Simulation summary

At the r2SCAN meta-GGA level, Bi2 Ca1 Mg2 (P-3m1) (uniaxial strain ε = +1.5% along [0001]) (remark: without LO-TO splitting) shows a maximum zone-center phonon frequency (no LO-TO splitting) of 238 cm⁻¹.
At the DFT (PBE) level, InAlO3 (I4/mcm) (remark: without LO-TO splitting) shows a maximum zone-center phonon frequency (no LO-TO splitting) of 858 cm⁻¹.